Calculated properties

TaNb2Cr2Mo (space group Cmmm), +2.4% biaxial strain in the (010) plane by HSE -> density of states within about 0.2 eV of the Fermi energy 0.686 states/eV per atom, strain energy 20.44 meV per atom, mean in-plane stress σ∥ (positive = tensile) 7.952 GPa
orthorhombic V5Pd (space group Cmmm), at 3 GPa by MEAM (force field) (remark: doubtful: it relaxed to a cell whose proportions differ from the given one's by over 8%) -> lowest Γ-point phonon frequency excluding acoustic modes (imaginary reported as negative) 141.4 1/cm
WZ AlAs by r²SCAN -> bulk modulus 76 GPa [observed: AlAs (zincblende, F-43m): bulk modulus = 74.4 GPa]
rhombohedral SrCaPt3Zn (space group R3m) by GGA-PBEsol -> bulk modulus 119 GPa